DFT results

1. wurtzite aluminum nitride, sodium atom occupying an aluminum lattice site: DD-RSH-CAM ZPL (e⁻ capture at q = -1) 3.87 eV, relaxation energy for electron capture in charge state -1 0.82 eV, average phonon energy for electron capture in charge state -1 79 meV, lower bound on the HR factor for electron capture at charge -1 10.4, classical electron capture barrier for charge state -1 2.82 eV, luminescence peak if a centre of charge -1 captures an electron radiatively 3.05 eV
2. cadmoselite (cadmium selenide), antimony atom occupying a cadmium lattice site: r2SCAN+rVV10 with HSE06 band edges (remark: a charge may not be stable) ZPL (e⁻ capture at q = +2) 1.41 eV, relaxation energy for electron capture in charge state +2 0.29 eV, average phonon energy for electron capture in charge state +2 22 meV, lower bound on the HR factor for electron capture at charge +2 13.2, classical electron capture barrier for charge state +2 1.10 eV, emission linewidth at 300 K for electron capture by the +2 charge state 0.29 eV
3. HfO2 (hafnia) (space group Pca2_1), gold atom occupying a hafnium lattice site: r2SCAN with HSE06 band edges ZPL (e⁻ capture at q = -1) 3.10 eV, relaxation energy for electron capture in charge state -1 1.17 eV, average phonon energy for electron capture in charge state -1 70 meV, lower bound on the HR factor for electron capture at charge -1 16.7, classical electron capture barrier for charge state -1 0.80 eV, emission linewidth at 300 K for electron capture by the -1 charge state 0.72 eV
4. ferroelectric LiNbO3 (space group R3c), interstitial Mo: HSE06 (remark: a lower state may be missing; an unsure finite-size correction; a charge may not be stable; the guest may have taken a host atom's site; this method missed its lab check on levels) no-phonon line energy for hole trapping by the defect in charge state +5 2.64 eV, Franck-Condon shift d_FC for capture of a hole by a center of charge +5 1.39 eV, avg. phonon energy (h⁺ capture at q = +5) 74 meV, Huang–Rhys factor (lower bound) for hole capture in the +5 charge state 18.8, ΔE_b (classical, nonradiative hole capture, q = +5) 0.28 eV, peak photon energy emitted if hole capture by the +5 charge state is radiative 1.24 eV
5. h-boron nitride, magnesium at an interstitial site: r2SCAN+rVV10 with HSE06 band edges (remark: a lower state may be missing; the carriers may be the host's own; an unsure finite-size correction) no-phonon line energy for hole trapping by the defect in charge state +1 3.78 eV, Franck-Condon shift d_FC for capture of a hole by a center of charge +1 1.35 eV, avg. phonon energy (h⁺ capture at q = +1) 99 meV, Huang–Rhys factor (lower bound) for hole capture in the +1 charge state 13.7, ΔE_b (classical, nonradiative hole capture, q = +1) 1.09 eV, emission bandwidth at 300 K for hole capture by a center of charge +1 0.88 eV
6. CdI2-type hafnium disulphide, niobium atom occupying a hafnium lattice site: HSE06 (remark: this method missed its lab check on levels) no-phonon line energy for hole trapping by the defect in charge state 0 0.99 eV, Franck-Condon shift d_FC for capture of a hole by a center of charge 0 0.34 eV, avg. phonon energy (h⁺ capture at q = 0) 36 meV, Huang–Rhys factor (lower bound) for hole capture in the 0 charge state 9.4, ΔE_b (classical, nonradiative hole capture, q = 0) 0.32 eV, peak photon energy emitted if hole capture by the 0 charge state is radiative 0.66 eV
7. ZnTe (space group F-43m), Fe on Zn's site: HSE06 (remark: this method missed its lab check on levels) no-phonon line energy for hole trapping by the defect in charge state -1 1.78 eV, Franck-Condon shift d_FC for capture of a hole by a center of charge -1 0.17 eV, avg. phonon energy (h⁺ capture at q = -1) 18 meV, Huang–Rhys factor (lower bound) for hole capture in the -1 charge state 9.4, ΔE_b (classical, nonradiative hole capture, q = -1) 3.73 eV, peak photon energy emitted if hole capture by the -1 charge state is radiative 1.61 eV
8. cubic aluminum arsenide, titanium at an interstitial site: r2SCAN with HSE06 band edges (remark: a lower state may be missing) ZPL (e⁻ capture at q = +2) 1.44 eV, relaxation energy for electron capture in charge state +2 0.14 eV, average phonon energy for electron capture in charge state +2 41 meV, lower bound on the HR factor for electron capture at charge +2 3.5, classical electron capture barrier for charge state +2 2.91 eV, emission linewidth at 300 K for electron capture by the +2 charge state 0.22 eV
9. 2H-WSe2 (space group P63/mmc), interstitial Mn: DD-RSH-CAM (remark: a lower state may be missing; this method missed its lab check on levels) no-phonon line energy for hole trapping by the defect in charge state +1 0.97 eV, Franck-Condon shift d_FC for capture of a hole by a center of charge +1 0.02 eV, peak photon energy emitted if hole capture by the +1 charge state is radiative 0.95 eV, emission bandwidth at 300 K for hole capture by a center of charge +1 0.07 eV
10. cubic diamond (carbon), substitutional iron impurity: DD-RSH-CAM (remark: this method missed its lab check on levels) no-phonon line energy for hole trapping by the defect in charge state -1 3.95 eV, Franck-Condon shift d_FC for capture of a hole by a center of charge -1 0.35 eV, avg. phonon energy (h⁺ capture at q = -1) 99 meV, Huang–Rhys factor (lower bound) for hole capture in the -1 charge state 3.6, ΔE_b (classical, nonradiative hole capture, q = -1) 9.16 eV, peak photon energy emitted if hole capture by the -1 charge state is radiative 3.60 eV
11. corundum-type gallium(III) oxide, aluminum atom occupying a gallium lattice site: DD-RSH-CAM (remark: a charge may not be stable) ZPL (e⁻ capture at q = +1) 4.46 eV, relaxation energy for electron capture in charge state +1 1.70 eV, average phonon energy for electron capture in charge state +1 55 meV, lower bound on the HR factor for electron capture at charge +1 30.7, classical electron capture barrier for charge state +1 1.13 eV, luminescence peak if a centre of charge +1 captures an electron radiatively 2.77 eV
12. Aurivillius-phase SBT (space group Cmc2_1), niobium atom occupying a bismuth lattice site: DD-RSH-CAM no-phonon line energy for hole trapping by the defect in charge state +1 4.13 eV, Franck-Condon shift d_FC for capture of a hole by a center of charge +1 1.53 eV, avg. phonon energy (h⁺ capture at q = +1) 64 meV, ΔE_b (classical, nonradiative hole capture, q = +1) 1.11 eV, peak photon energy emitted if hole capture by the +1 charge state is radiative 2.60 eV, emission bandwidth at 300 K for hole capture by a center of charge +1 0.80 eV